DFT results

| compound | system | method | remark | lasting energy change (of the relaxed slab and whatever left it, at rest, over the untouched slab and the free projectile) [eV] |
|---|---|---|---|---|
| Si(100)-(2×1), with one F on each dimer atom | one impact of a neutral 15 eV Ar atom, incident along the normal, aimed at a point 0.1 Å from the highest Si atom, on a line that passes 0.59 Å from F 1.5 Å above the top and 0.10 Å from Si at the top, slab at 0 K | RPBE on r2SCAN geometries | not checked against measurements; one trajectory, not a mean | 2.78 |